Simulation summary

* LuHI2 [P63/mmc, #194]: rev-vdW-DF2 volume 25.2 Å^3/atom